Calculated properties

r²SCAN ΔSCF on r²SCAN+rVV10 geometries gives an O atom (in C5HF6O2; bonded to C, and to Zn of the surface) of reacted hexafluoroacetylacetone (enol) (split into C5HF6O2 (on In and Zn) and H (on O)) on bare a-InGaZnO4 (surface coverage 0.86 nm⁻²) (remark: its lab check passed, but had no case like this; one small patch, and a learned potential made the glass; other products may be lower) an O 1s BE (vs. E_vac of the adsorbate-free surface, one-point calibration to experiment) of 538.29 eV, a binding energy offset of the oxygen 1s photoemission peak from the substrate's own peak of 2.25 eV, an initial-state part of BE(O 1s) − BE(substrate O 1s) of 1.60 eV and a screening component of the substrate-referenced oxygen 1s binding-energy shift of 0.65 eV. transition-state theory on r²SCAN+rVV10 predicts that the reaction B(CH3)3(g) → B(CH3)2* + CH3* (dissociative adsorption) at the two atoms of one dimer (bare Ge and bare Ge) on 2×1-reconstructed Ge(001), otherwise H-terminated (surface cell area 2.56 nm²) (remark: this method missed its lab check on barriers) has a lg(r/s⁻¹) per free surface site, gas → TS, 1 Torr, 300 °C of -0.3, a lg(r/s⁻¹) per free surface site, gas → TS, 1 Torr, 400 °C of -0.2, a lg(r/s⁻¹) per free surface site, gas → TS, 1 Torr, 500 °C of -0.2, a log10 of the rate constant in s⁻¹ from the adsorbed state at 300 °C of 7.2, a log10 of the rate constant in s⁻¹ from the adsorbed state at 400 °C of 7.7 and a log10 of the rate constant in s⁻¹ from the adsorbed state at 500 °C of 8.0. rev-vdW-DF2//r²SCAN+rVV10 gives the etch step *TiF + HF(g) → *TiF-F + H (on 1 OH) (HF splitting its H-F bond; once the site has reacted with 1 HF) on clean (001) surface of anatase TiO2 (surface unit cell of 1.28 nm²) (remark: not checked against measurements; a barrierless path may exist; a lower path may exist) an activation barrier relative to the adsorbed state of 0.87 eV, an ETS relative to the separated reactants of 0.27 eV and a transition-state energy relative to the final state, ETS − EFS of 1.06 eV. RPBE predicts that the Ni–vacancy pair in cubic Cu [No. 225] (most stable configuration on the diffusion path) (remark: a rival form or path lies close; the same calculation in PBEsol missed its lab check) has an isotropic elastic dipole (positive for lattice expansion) of -4.2 eV. ωB97X-D3(BJ) gives gaseous Nb(OEt)⁺ (quartet, cation of: ethoxoniobium) a Hirshfeld partial charge on niobium of 0.92 e, a net charge on the OC2H5 ligand from Hirshfeld population analysis of 0.08 e, a Hirshfeld spin population ρ_spin(Nb) of 3.00 and a Hirshfeld spin population on the ethoxy ligand of 0.00. PBEsol on r²SCAN+rVV10 geometries gives (001)-oriented polar orthorhombic Hf0.5Zr0.5O2 (space group Pca2_1) between short-circuited (110)-oriented molybdenum electrodes (bcc molybdenum constrained to the film's in-plane cell, ordered alloy 8 cationic layers thick, one domain, sharp interfaces, 1/2 surplus fluorine per outer-layer cation on the top-electrode side, polarization defined against cubic fluorite and pointing to that side) (remark: not checked against measurements) an internal electric field along the film normal (positive along the polarization) of 0.5 MV/cm. ωB97X-D3(BJ) predicts that gaseous Si(OMe)3(OiPr)⁺ (doublet, cation of: isopropoxytrimethoxysilane) has a Hirshfeld partial charge on silicon of 0.61 e, a Hirshfeld charge of the least positive methoxo (OCH₃) ligand of -0.05 e, a highest Hirshfeld charge on a methoxy ligand of -0.04 e, a q_Hirshfeld(OiPr) of 0.51 e, a Hirshfeld spin population ρ_spin(Si) of 0.01 and a lowest Hirshfeld spin population on any one OMe ligand of 0.00. PBEsol on HSE06 geometries gives interstitial H paired with an O vacancy in monoclinic ZrHfO4 [No. 7] (polar orthorhombic phase, Hf and Zr in alternate (001) planes, charge -2, spin 1/2, on the O site with 1 Hf and 2 Zr at a mean 2.11 Å, about C1 symmetry, nucleus: O with 2 Hf at 2.02 to 2.08 Å and 1 Zr at 2.15 Å, 3.24 Å from the atom with the most spin) an isotropic part of the ¹⁷O hyperfine tensor of -8.13 MHz, an A_dip(¹⁷O) (A∥ = A_iso + 2A_dip) of -4.67 MHz, a ¹⁷O nuclear quadrupole coupling e²Qq/h of 1.61 MHz and a Voronoi spin population of the atom of 0.052 electrons.